r2SCAN+rVV10 gives a Cl atom (in ClH2Si; bonded to Si) of reacted SiH2Cl2 (split into ClH2Si (on Si) and Cl (on Si)) on bare Si(100), with buckled dimers (p(2×2)) (coverage 0.85 per nm²) (remark: other products may be lower) a d(Cl–Si) of 2.08 Å and a vertical distance above the highest heavy atom of the adsorbate-free surface of 1.7 Å.